| Compound | Symmetry | Functional | Enthalpy of formation [eV per atom] |
|---|---|---|---|
| RbKLi2Cl4 | I-4 | r2SCAN+rVV10 | -2.2 |
| MnPt | Imma | r²SCAN | -0.7 |
| CsSbF$_{6}$ | Fm$\bar{3}$m | r²SCAN | -2.8 |
| Li$_{2}$MnN$_{2}$ | I$\bar{4}$ | r2SCAN+rVV10 | -0.6 |
| FeTaO4 | Cmmm | r2SCAN+U | -2.6 |
| YReB$_{4}$ | Cmmm | PBE | -0.6 |
| YZnGa | P6$_{3}$mc | r²SCAN | -0.7 |
| CoThI$_{4}$Br$_{2}$ | C2/m | r2SCAN+U | -1.1 |